Computed values

Task: estimate the r2SCAN+rVV10 result for a 2D sheet of tungsten(IV) sulfide (WS<sub>2</sub>).
Answer: formation energy -0.93 eV per atom